DFT results

## pristine p(2×2)-reconstructed Si(100) with buckled dimers, surface Si atom (bonded to 3 Si, and to C of the adsorbate; 0.5 Å below the adsorbate-free surface's top heavy atom) beside reacted CF3COOH (split into C2F3O2 (on Si) and H (on Si)), surface concentration Γ = 0.85 nm⁻²
r²SCAN ΔSCF on r²SCAN+rVV10 geometries results
remark: other products may be lower
Si 2p3/2 XPS binding energy referred to the vacuum level of the surface before adsorption and calibrated to a single measured peak: 104.15 eV
Si 2p3/2 CLS relative to the substrate component: -0.09 eV
Si 2p3/2 CLS in the initial-state approximation, relative to the substrate peak: -0.17 eV
final-state contribution to the Si 2p3/2 core-level shift relative to the substrate peak: 0.08 eV